First-principles data

transition-state theory on optB88-vdW//r2SCAN+rVV10 (no better than guessing on published processes) gives the initial uptake of tricarbonyl(trimethylenemethane)ruthenium after the inhibitor butylphosphonic acid (100 Pa; a full layer wherever it stays) on OH-terminated Cu₂O(100) (5.6 bridging groups per nm², a model for native Cu oxide) relative to OH-terminated amorphous SiO₂ (4.1 groups per nm²) (precursor partial pressure 10 Pa) (remark: r2SCAN+rVV10 missed its lab check on sticking probabilities; first steps on ideal surfaces, not a film's selectivity; one patch of a glass that a learned potential made; the reference surface relaxed to a lower form; the slab has a lower form; this approach missed its lab check on selectivity; uptake on SiO2 may be too high; uptake on oxidised Cu may be too low) a log10 of the uptake rate on oxidised Cu over that on SiO2 (150 °C) of -65.4, a log10 of the uptake rate on oxidised Cu over that on SiO2 (250 °C) of -52.7 and a log10 of the uptake rate on oxidised Cu over that on SiO2 (350 °C) of -44.1.